Calculations on the reaction I* + H* → HI(g) (recombinative desorption) at an adatom and the nearest rest atom (Si-I and Ge-H) on otherwise clean Si(111)-(2×2) with adatoms (periodic surface cell, 1.54 nm²) with RPBE//r2SCAN+rVV10 (remark: not checked against measurements) yield a ΔE_rxn (separated products) of 1.76 eV.
Calculations on the reaction SiH3Cl* → SiH2Cl* + H* on Si-terminated CoSi2(111) precovered with 2.7 Me-amd per nm² (1.49 nm² cell, Me-amd: N,N'-dimethylacetamidinate) with RPBE//rev-vdW-DF2 (remark: not checked against measurements; the layer rearranges into a lower form than its reference; the layer has a lower arrangement that the search missed) yield a reaction energy with each species adsorbed separately of -1.01 eV.